Within r²SCAN-D4//rev-vdW-DF2, solid Ru(C4H6)(CO)3 (C4H6 has SMILES C=CC=C) (molecular crystal, space group Pnma, 4 formula units per primitive cell, hypothetical packing copied from the Fe analogue) (remark: the same calculation in rev-vdW-DF2 missed its lab check on differences between like compounds; melting and decomposition are ignored; this method overstates metal-organics' vapor pressures, on average over tenfold) is found to have a vapour pressure at -50 °C expressed as log₁₀(p/Pa) of -0.1, a vapour pressure at 0 °C expressed as log₁₀(p/Pa) of 2.7, a vapour pressure at 25 °C expressed as log₁₀(p/Pa) of 3.7, a vapour pressure at 50 °C expressed as log₁₀(p/Pa) of 4.5 and a subl. temp. (VP = 1 mmHg) of 262 K.

Within PBE0-D4//rev-vdW-DF2, solid Ir(C6H10)(C5H5) (C6H10 has SMILES C=C(C)C(=C)C) (molecular crystal, sp. gr. P21/c, Z(primitive) = 4, assumed isotypic with the Co analogue) (remark: the same calculation in rev-vdW-DF2 missed its lab check on differences between like compounds; melting and decomposition are ignored; this method overstates metal-organics' vapor pressures, on average over tenfold) is found to have a vapour pressure at 25 °C expressed as log₁₀(p/Pa) of 1.2, a vapour pressure at 75 °C expressed as log₁₀(p/Pa) of 3.2, a vapour pressure at 125 °C expressed as log₁₀(p/Pa) of 4.7 and a subl. temp. (VP = 1 mmHg) of 319 K.

solid Sn(OCH2tBu)2 (molecules joined by long bonds, space group P1, 2 formula units per primitive cell) was studied in r²SCAN-D4//rev-vdW-DF2 (remark: the same calculation in rev-vdW-DF2 missed its lab check on differences between like compounds; melting and decomposition are ignored; this method overstates metal-organics' vapor pressures, on average over tenfold; the molecule's bonding changes as it leaves the crystal), where its vapour pressure at 25 °C expressed as log₁₀(p/Pa) equals -10.3, its vapour pressure at 225 °C expressed as log₁₀(p/Pa) equals 1.1, its vapour pressure at 275 °C expressed as log₁₀(p/Pa) equals 2.7, its vapour pressure at 325 °C expressed as log₁₀(p/Pa) equals 3.9 and its subl. temp. (VP = 1 mmHg) equals 529 K.

Within PBE0-D4//rev-vdW-DF2, solid Sn(dmae)2 (molecular crystal, space group Aea2, 2 formula units per primitive cell) (remark: the same calculation in rev-vdW-DF2 missed its lab check on differences between like compounds; melting and decomposition are ignored; this method overstates metal-organics' vapor pressures, on average over tenfold) is found to have a vapour pressure at 25 °C expressed as log₁₀(p/Pa) of 0.6, a vapour pressure at 50 °C expressed as log₁₀(p/Pa) of 1.7, a vapour pressure at 100 °C expressed as log₁₀(p/Pa) of 3.5, a vapour pressure at 150 °C expressed as log₁₀(p/Pa) of 4.8 and a subl. temp. (VP = 1 mmHg) of 334 K.

solid Ni(C12H28NP2STe)2 (C12H28NP2STe has SMILES CC(C)P(=S)(N=P([Te-])(C(C)C)C(C)C)C(C)C) (molecular crystal, space group P-1, 1 formula unit per primitive cell) was studied in rev-vdW-DF2 (remark: this method missed its lab check on differences between like compounds; melting and decomposition are ignored; this method overstates metal-organics' vapor pressures, on average over tenfold; this functional's sublimation energies depend on the pseudopotentials), where its vapour pressure at 25 °C expressed as log₁₀(p/Pa) equals -18.3, its vapour pressure at 300 °C expressed as log₁₀(p/Pa) equals 0.5, its vapour pressure at 350 °C expressed as log₁₀(p/Pa) equals 2.1, its vapour pressure at 400 °C expressed as log₁₀(p/Pa) equals 3.5 and its subl. temp. (VP = 1 mmHg) equals 623 K.

solid Hf2(NMe2)8 (molecular crystal, space group C2/c, 2 formula units per primitive cell) was studied in rev-vdW-DF2 (remark: this method missed its lab check on differences between like compounds; melting and decomposition are ignored; this method overstates metal-organics' vapor pressures, on average over tenfold; a very soft mode may overstate the entropy and pressure; this functional's sublimation energies depend on the pseudopotentials), where its vapour pressure at -50 °C expressed as log₁₀(p/Pa) equals -2.6, its vapour pressure at 0 °C expressed as log₁₀(p/Pa) equals 1.7, its vapour pressure at 25 °C expressed as log₁₀(p/Pa) equals 3.2, its vapour pressure at 50 °C expressed as log₁₀(p/Pa) equals 4.6 and its subl. temp. (VP = 1 mmHg) equals 280 K.

Within rev-vdW-DF2, the solid form of Ga(C₅H₁₁N)Cl₃ containing the C₅H₁₁N moiety (SMILES C₁CCNCC₁) (2 formula units per primitive cell of the P1̄ molecular crystal) (remark: this method missed its lab check on differences between like compounds; melting and decomposition are ignored; this method overstates metal-organics' vapor pressures, on average over tenfold; this functional's sublimation energies depend on the pseudopotentials) is found to have a vapour pressure at 25 °C expressed as log₁₀(p/Pa) of -4.3, a vapour pressure at 125 °C expressed as log₁₀(p/Pa) of 0.6, a vapour pressure at 175 °C expressed as log₁₀(p/Pa) of 2.2, a vapour pressure at 225 °C expressed as log₁₀(p/Pa) of 3.5 and a subl. temp. (VP = 1 mmHg) of 445 K.

solid C22H49N3Si3 (SMILES C[Si](C)(C)N(C(=NC1CCCCC1)N([Si](C)(C)C)[Si](C)(C)C)C1CCCCC1) (2 formula units per primitive cell of the P1̄ molecular crystal) was studied in r²SCAN-D4//rev-vdW-DF2 (remark: the same calculation in rev-vdW-DF2 missed its lab check on differences between like compounds; melting and decomposition are ignored), where its vapour pressure at 25 °C expressed as log₁₀(p/Pa) equals -3.0, its vapour pressure at 150 °C expressed as log₁₀(p/Pa) equals 3.0, its vapour pressure at 200 °C expressed as log₁₀(p/Pa) equals 4.5, its vapour pressure at 250 °C expressed as log₁₀(p/Pa) equals 5.7 and its subl. temp. (VP = 1 mmHg) equals 398 K.

Within r²SCAN+rVV10//rev-vdW-DF2, crystalline SiI₄ (molecular crystal, space group Pa-3, 8 formula units per primitive cell) (remark: the same calculation in rev-vdW-DF2 missed its lab check on differences between like compounds; melting and decomposition are ignored) is found to have a vapour pressure at 25 °C expressed as log₁₀(p/Pa) of 1.0, a vapour pressure at 50 °C expressed as log₁₀(p/Pa) of 2.0, a vapour pressure at 100 °C expressed as log₁₀(p/Pa) of 3.5, a vapour pressure at 150 °C expressed as log₁₀(p/Pa) of 4.7 and a subl. temp. (VP = 1 mmHg) of 327 K.

solid Al(C4H11N)(Me)Cl2 (C4H11N has SMILES CC(C)(C)N) (molecular crystal, P212121, Z = 4 (primitive cell)) was studied in r²SCAN+rVV10//rev-vdW-DF2 (remark: the same calculation in rev-vdW-DF2 missed its lab check on differences between like compounds; melting and decomposition are ignored), where its vapour pressure at 25 °C expressed as log₁₀(p/Pa) equals -3.5, its vapour pressure at 100 °C expressed as log₁₀(p/Pa) equals 0.4, its vapour pressure at 150 °C expressed as log₁₀(p/Pa) equals 2.2, its vapour pressure at 200 °C expressed as log₁₀(p/Pa) equals 3.7 and its subl. temp. (VP = 1 mmHg) equals 419 K.

solid Al(C3H9As)Cl3 (C3H9As has SMILES C[As](C)C) (molecular crystal, space group P21/m, 2 formula units per primitive cell, hypothetical packing copied from the Ga analogue) was studied in r²SCAN-D4//rev-vdW-DF2 (remark: the same calculation in rev-vdW-DF2 missed its lab check on differences between like compounds; melting and decomposition are ignored; this method overstates metal-organics' vapor pressures, on average over tenfold), where its vapour pressure at 25 °C expressed as log₁₀(p/Pa) equals -0.3, its vapour pressure at 50 °C expressed as log₁₀(p/Pa) equals 1.0, its vapour pressure at 100 °C expressed as log₁₀(p/Pa) equals 3.0, its vapour pressure at 150 °C expressed as log₁₀(p/Pa) equals 4.5 and its subl. temp. (VP = 1 mmHg) equals 350 K.

Within r²SCAN+rVV10//rev-vdW-DF2, crystalline Ta₂I₁₀ (hypothetical P1̄ molecular crystal with the packing of its Nb counterpart, primitive cell with Z = 1) (remark: the same calculation in rev-vdW-DF2 missed its lab check on differences between like compounds; melting and decomposition are ignored; the crystal's vibrations may need more k-points) is found to have a vapour pressure at 25 °C expressed as log₁₀(p/Pa) of -5.6, a vapour pressure at 225 °C expressed as log₁₀(p/Pa) of 2.8, a vapour pressure at 275 °C expressed as log₁₀(p/Pa) of 3.9, a vapour pressure at 325 °C expressed as log₁₀(p/Pa) of 4.8 and a subl. temp. (VP = 1 mmHg) of 473 K.

solid Ni(S2CNEt2)2 (molecular crystal, space group P21/c, 2 formula units per primitive cell) was studied in r²SCAN-D4//rev-vdW-DF2 (remark: the same calculation in rev-vdW-DF2 missed its lab check on differences between like compounds; melting and decomposition are ignored; this method overstates metal-organics' vapor pressures, on average over tenfold), where its vapour pressure at 25 °C expressed as log₁₀(p/Pa) equals -8.4, its vapour pressure at 225 °C expressed as log₁₀(p/Pa) equals 2.1, its vapour pressure at 275 °C expressed as log₁₀(p/Pa) equals 3.5, its vapour pressure at 325 °C expressed as log₁₀(p/Pa) equals 4.7 and its subl. temp. (VP = 1 mmHg) equals 499 K.

Ga(C5H7O2)3(cr) (molecular crystal, sp. gr. P21/c, Z(primitive) = 4, assumed isotypic with the Al analogue) was studied in r²SCAN-D4//rev-vdW-DF2 (remark: the same calculation in rev-vdW-DF2 missed its lab check on differences between like compounds; melting and decomposition are ignored; this method overstates metal-organics' vapor pressures, on average over tenfold; a very soft mode may overstate the entropy and pressure), where its vapour pressure at 25 °C expressed as log₁₀(p/Pa) equals -2.1, its vapour pressure at 75 °C expressed as log₁₀(p/Pa) equals 1.2, its vapour pressure at 125 °C expressed as log₁₀(p/Pa) equals 3.6, its vapour pressure at 175 °C expressed as log₁₀(p/Pa) equals 5.5 and its subl. temp. (VP = 1 mmHg) equals 366 K.

solid SbCl5 (molecular crystal, space group C2221) was studied in PBE0-D4//rev-vdW-DF2 (remark: the same calculation in rev-vdW-DF2 missed its lab check on differences between like compounds; melting and decomposition are ignored), where its vapour pressure at -50 °C expressed as log₁₀(p/Pa) equals -1.0, its vapour pressure at 0 °C expressed as log₁₀(p/Pa) equals 1.5, its vapour pressure at 25 °C expressed as log₁₀(p/Pa) equals 2.4, its vapour pressure at 50 °C expressed as log₁₀(p/Pa) equals 3.2 and its subl. temp. (VP = 1 mmHg) equals 289 K.

Within rev-vdW-DF2, Ru(C5H7O2)3(cr) (molecular crystal, P21/c, Z = 4 (primitive cell), ordered model of the disordered structure) (remark: this method missed its lab check on differences between like compounds; melting and decomposition are ignored; this method overstates metal-organics' vapor pressures, on average over tenfold; the crystal's vibrations may need more k-points; this functional's sublimation energies depend on the pseudopotentials) is found to have a vapour pressure at 25 °C expressed as log₁₀(p/Pa) of -5.5, a vapour pressure at 100 °C expressed as log₁₀(p/Pa) of -0.6, a vapour pressure at 150 °C expressed as log₁₀(p/Pa) of 1.7, a vapour pressure at 200 °C expressed as log₁₀(p/Pa) of 3.5 and a subl. temp. (VP = 1 mmHg) of 434 K.

solid Pb(acac)2 (molecular crystal, space group P21/c, 4 formula units per primitive cell) was studied in r²SCAN-D4//rev-vdW-DF2 (remark: the same calculation in rev-vdW-DF2 missed its lab check on differences between like compounds; melting and decomposition are ignored; this method overstates metal-organics' vapor pressures, on average over tenfold), where its vapour pressure at 25 °C expressed as log₁₀(p/Pa) equals -3.1, its vapour pressure at 100 °C expressed as log₁₀(p/Pa) equals 1.0, its vapour pressure at 150 °C expressed as log₁₀(p/Pa) equals 2.9, its vapour pressure at 200 °C expressed as log₁₀(p/Pa) equals 4.4 and its subl. temp. (VP = 1 mmHg) equals 402 K.

Within rev-vdW-DF2, crystalline Nb₄F₂₀ (molecular crystal, sp. gr. C2/m, Z(primitive) = 1) (remark: this method missed its lab check on differences between like compounds; melting and decomposition are ignored; this functional's sublimation energies depend on the pseudopotentials) is found to have a vapour pressure at -25 °C expressed as log₁₀(p/Pa) of -1.8, a vapour pressure at 25 °C expressed as log₁₀(p/Pa) of 1.5, a vapour pressure at 75 °C expressed as log₁₀(p/Pa) of 4.1 and a subl. temp. (VP = 1 mmHg) of 310 K.

solid C3H9B (SMILES CB(C)C) (4 formula units per primitive cell of the C2/c molecular crystal) was studied in r²SCAN-D4//rev-vdW-DF2 (remark: the same calculation in rev-vdW-DF2 missed its lab check on differences between like compounds; melting and decomposition are ignored; the volume may be wrong, to judge by measurements), where its vapour pressure at -175 °C expressed as log₁₀(p/Pa) equals -2.3, its vapour pressure at -125 °C expressed as log₁₀(p/Pa) equals 3.1, its vapour pressure at -75 °C expressed as log₁₀(p/Pa) equals 5.8, its vapour pressure at 25 °C expressed as log₁₀(p/Pa) equals 8.3 and its subl. temp. (VP = 1 mmHg) equals 135 K.

Within PBE0-D4//rev-vdW-DF2, solid Al2(C2H7N2)2(Me)4 (C2H7N2 has SMILES CN(C)[NH-]) (hypothetical P1̄ molecular crystal with the packing of its Ga counterpart, primitive cell with Z = 1) (remark: the same calculation in rev-vdW-DF2 missed its lab check on differences between like compounds; melting and decomposition are ignored; this method overstates metal-organics' vapor pressures, on average over tenfold; a very soft mode may overstate the entropy and pressure) is found to have a vapour pressure at 25 °C expressed as log₁₀(p/Pa) of 2.4, a vapour pressure at 75 °C expressed as log₁₀(p/Pa) of 4.5, a vapour pressure at 125 °C expressed as log₁₀(p/Pa) of 6.1 and a subl. temp. (VP = 1 mmHg) of 293 K.

Within r²SCAN-D4//rev-vdW-DF2, solid Zr(C7H7)(C5H4Me) (C7H7 has SMILES C1=CC=C[CH-]C=C1) (molecular crystal, space group P21/c, 4 formula units per primitive cell) (remark: the same calculation in rev-vdW-DF2 missed its lab check on differences between like compounds; melting and decomposition are ignored; this method overstates metal-organics' vapor pressures, on average over tenfold; a very soft mode may overstate the entropy and pressure) is found to have a vapour pressure at 25 °C expressed as log₁₀(p/Pa) of 0.3, a vapour pressure at 75 °C expressed as log₁₀(p/Pa) of 2.6, a vapour pressure at 125 °C expressed as log₁₀(p/Pa) of 4.2, a vapour pressure at 175 °C expressed as log₁₀(p/Pa) of 5.5 and a subl. temp. (VP = 1 mmHg) of 337 K.

solid Ti(C7H9N)Br4 (C7H9N has SMILES Cc1cccc(C)n1) (molecular crystal, C2, Z = 2 (primitive cell)) was studied in rev-vdW-DF2 (remark: this method missed its lab check on differences between like compounds; melting and decomposition are ignored; this method overstates metal-organics' vapor pressures, on average over tenfold; this functional's sublimation energies depend on the pseudopotentials), where its vapour pressure at 25 °C expressed as log₁₀(p/Pa) equals -4.3, its vapour pressure at 125 °C expressed as log₁₀(p/Pa) equals 0.8, its vapour pressure at 175 °C expressed as log₁₀(p/Pa) equals 2.5, its vapour pressure at 225 °C expressed as log₁₀(p/Pa) equals 3.8 and its subl. temp. (VP = 1 mmHg) equals 437 K.

Within r²SCAN+rVV10//rev-vdW-DF2, crystalline Ga(NH₃)Cl₃ (molecular crystal, space group Pbca, 8 formula units per primitive cell, hypothetical packing copied from the Al analogue) (remark: the same calculation in rev-vdW-DF2 missed its lab check on differences between like compounds; melting and decomposition are ignored; a free molecule has an imaginary mode) is found to have a vapour pressure at 25 °C expressed as log₁₀(p/Pa) of -4.5, a vapour pressure at 100 °C expressed as log₁₀(p/Pa) of -0.7, a vapour pressure at 150 °C expressed as log₁₀(p/Pa) of 1.2, a vapour pressure at 200 °C expressed as log₁₀(p/Pa) of 2.6 and a subl. temp. (VP = 1 mmHg) of 456 K.

Within rev-vdW-DF2, solid In(C4H10NO)(Me)2 (C4H10NO has SMILES CNCCC[O-]) (molecular crystal, space group P21, 2 formula units per primitive cell, hypothetical packing copied from the Ga analogue) (remark: this method missed its lab check on differences between like compounds; melting and decomposition are ignored; this method overstates metal-organics' vapor pressures, on average over tenfold; the real compound may be bridged, and far less volatile; a very soft mode may overstate the entropy and pressure; this functional's sublimation energies depend on the pseudopotentials) is found to have a vapour pressure at 25 °C expressed as log₁₀(p/Pa) of -3.7, a vapour pressure at 100 °C expressed as log₁₀(p/Pa) of 0.4, a vapour pressure at 150 °C expressed as log₁₀(p/Pa) of 2.3, a vapour pressure at 200 °C expressed as log₁₀(p/Pa) of 3.8 and a subl. temp. (VP = 1 mmHg) of 418 K.

Within r²SCAN-D4//rev-vdW-DF2, solid Cu(C8H14NO)2 (C8H14NO has SMILES CC([O-])=CC(C)=NC(C)C) (2 formula units per primitive cell of the C2/c molecular crystal) (remark: the same calculation in rev-vdW-DF2 missed its lab check on differences between like compounds; melting and decomposition are ignored; this method overstates metal-organics' vapor pressures, on average over tenfold) is found to have a vapour pressure at 25 °C expressed as log₁₀(p/Pa) of -2.3, a vapour pressure at 100 °C expressed as log₁₀(p/Pa) of 1.6, a vapour pressure at 150 °C expressed as log₁₀(p/Pa) of 3.4, a vapour pressure at 200 °C expressed as log₁₀(p/Pa) of 4.8 and a subl. temp. (VP = 1 mmHg) of 386 K.

Within PBE0-D4//rev-vdW-DF2, solid Zr(C6H10NO2)2(OtBu)2 (C6H10NO2 has SMILES CC([O-])=CC(=O)N(C)C) (molecular crystal, space group C2/c, 2 formula units per primitive cell, hypothetical packing copied from the Ti analogue) (remark: the same calculation in rev-vdW-DF2 missed its lab check on differences between like compounds; melting and decomposition are ignored; this method overstates metal-organics' vapor pressures, on average over tenfold) is found to have a vapour pressure at 25 °C expressed as log₁₀(p/Pa) of -1.0, a vapour pressure at 75 °C expressed as log₁₀(p/Pa) of 2.2, a vapour pressure at 125 °C expressed as log₁₀(p/Pa) of 4.7, a vapour pressure at 175 °C expressed as log₁₀(p/Pa) of 6.5 and a subl. temp. (VP = 1 mmHg) of 346 K.

solid Si3NH9 (SMILES [SiH3]N([SiH3])[SiH3]) (2 formula units per primitive cell of the P1̄ molecular crystal) was studied in r²SCAN+rVV10//rev-vdW-DF2 (remark: the same calculation in rev-vdW-DF2 missed its lab check on differences between like compounds; melting and decomposition are ignored), where its vapour pressure at -100 °C expressed as log₁₀(p/Pa) equals -0.5, its vapour pressure at -50 °C expressed as log₁₀(p/Pa) equals 3.0, its vapour pressure at 0 °C expressed as log₁₀(p/Pa) equals 5.2, its vapour pressure at 25 °C expressed as log₁₀(p/Pa) equals 6.0 and its subl. temp. (VP = 1 mmHg) equals 208 K.

Within r²SCAN-D4//rev-vdW-DF2, solid Zn(C11H25NPSe)2 (C11H25NPSe has SMILES CC(C)N=P([Se-])(C(C)(C)C)C(C)(C)C) (molecular crystal, space group P21) (remark: the same calculation in rev-vdW-DF2 missed its lab check on differences between like compounds; melting and decomposition are ignored; this method overstates metal-organics' vapor pressures, on average over tenfold) is found to have a vapour pressure at 25 °C expressed as log₁₀(p/Pa) of -5.6, a vapour pressure at 200 °C expressed as log₁₀(p/Pa) of 2.7, a vapour pressure at 250 °C expressed as log₁₀(p/Pa) of 4.1, a vapour pressure at 300 °C expressed as log₁₀(p/Pa) of 5.2 and a subl. temp. (VP = 1 mmHg) of 454 K.

solid Zr(C7H7)2Cl2 (C7H7 has SMILES C=Cc1cc[cH-]c1) (2 formula units per primitive cell of the C2/c molecular crystal) was studied in PBE0-D4//rev-vdW-DF2 (remark: the same calculation in rev-vdW-DF2 missed its lab check on differences between like compounds; melting and decomposition are ignored; this method overstates metal-organics' vapor pressures, on average over tenfold), where its vapour pressure at 25 °C expressed as log₁₀(p/Pa) equals -3.0, its vapour pressure at 125 °C expressed as log₁₀(p/Pa) equals 2.0, its vapour pressure at 175 °C expressed as log₁₀(p/Pa) equals 3.6, its vapour pressure at 225 °C expressed as log₁₀(p/Pa) equals 4.9 and its subl. temp. (VP = 1 mmHg) equals 402 K.

Within r²SCAN+rVV10//rev-vdW-DF2, crystalline Ti(NO₃)₄ (4 formula units per primitive cell of the P21/c molecular crystal) (remark: the same calculation in rev-vdW-DF2 missed its lab check on differences between like compounds; melting and decomposition are ignored) is found to have a vapour pressure at -50 °C expressed as log₁₀(p/Pa) of -5.1, a vapour pressure at 0 °C expressed as log₁₀(p/Pa) of -1.3, a vapour pressure at 25 °C expressed as log₁₀(p/Pa) of 0.1, a vapour pressure at 50 °C expressed as log₁₀(p/Pa) of 1.3 and a subl. temp. (VP = 1 mmHg) of 343 K.

Within r²SCAN+rVV10//rev-vdW-DF2, solid Co(C8H12)(C9H7) (C8H12 has SMILES CC1=C(C)C(C)=C1C, C9H7 has SMILES c1cc[c-]2cccc2c1) (molecular crystal, P21, Z = 2 (primitive cell)) (remark: the same calculation in rev-vdW-DF2 missed its lab check on differences between like compounds; melting and decomposition are ignored; a very soft mode may overstate the entropy and pressure) is found to have a vapour pressure at 25 °C expressed as log₁₀(p/Pa) of -1.6, a vapour pressure at 75 °C expressed as log₁₀(p/Pa) of 1.0, a vapour pressure at 125 °C expressed as log₁₀(p/Pa) of 2.9 and a subl. temp. (VP = 1 mmHg) of 376 K.

solid Al2(OSiMe3)2Cl4 (2 formula units per primitive cell of the P21/c molecular crystal) was studied in r²SCAN-D4//rev-vdW-DF2 (remark: the same calculation in rev-vdW-DF2 missed its lab check on differences between like compounds; melting and decomposition are ignored; this method overstates metal-organics' vapor pressures, on average over tenfold), where its vapour pressure at 25 °C expressed as log₁₀(p/Pa) equals 1.0, its vapour pressure at 50 °C expressed as log₁₀(p/Pa) equals 2.3, its vapour pressure at 100 °C expressed as log₁₀(p/Pa) equals 4.3, its vapour pressure at 150 °C expressed as log₁₀(p/Pa) equals 5.8 and its subl. temp. (VP = 1 mmHg) equals 319 K.